First-principles data

| crystal | space group | case | theory | remark | electron effective mass [electron masses] |
|---|---|---|---|---|---|
| rhombohedral Sn4S6TeSe | R3m, rhombohedral | - | r²SCAN+rVV10 | - | 0.37 |
| orthorhombic Tl6SiGeF14 | Cmmm, orthorhombic | - | RPBE | - | 0.49 |
| monoclinic Pb3Cd3SeS2Te3 | Cm, monoclinic | - | RPBE | doubtful | 0.19 |
| Sn3SSe5 | P31m | - | r²SCAN+D3(BJ) | - | 0.35 |
| monoclinic MgZn2Si3N6 | Cm, monoclinic | - | PBE+D3(BJ) | - | 0.25 |
| SiCO4 | C2221 | - | r²SCAN | - | 0.55 |
| monoclinic Sn2PtS2Se4 | Cm, monoclinic | - | vdW-DF-cx | doubtful: the gap is so narrow that the bands may be inverted | 0.34 |
| 2H-WTe2 | P63/mmc, hexagonal | sheet, 1 layer | revTPSS | - | 0.32 |
| rhombohedral SnZnSe2 | R3m, rhombohedral | - | PBE+D3(BJ) | doubtful | 0.16 |
| SnGe3S2Se2 | Pm | - | optB88-vdW | - | 0.34 |
| K2MgZnF6 | Fm-3m | - | LDA | - | 0.51 |
| monoclinic CdAl2S4 | C2, monoclinic | - | WC | - | 0.27 |
| monoclinic BiSbSTe2 | C2/m, monoclinic | - | LDA | - | 0.15 |
| hexagonal ordered GaSe0.5S0.5 | P63mc, hexagonal | - | LDA | - | 0.15 |
| rhombohedral ordered In0.5Al1.5O3 | R3, rhombohedral | - | PBE+D3 | - | 0.38 |
| triclinic CdMgZnO3 | P1, triclinic | - | mBJ | - | 0.37 |